Computed values

## Hf2IrB2 (space group P4/mbm), 193Ir Mössbauer parameters
r2SCAN meta-GGA results
ΔE_Q(Ir): 1.35 mm/s
electric field gradient V_zz at Ir: 8.76 ×10²¹ V/m²
iridium electric field gradient (EFG) asymmetry parameter: 0.00

## AuAsTe (space group P-1)
r2SCAN+rVV10 results
daylight transmittance of a 10 nm film: 29 %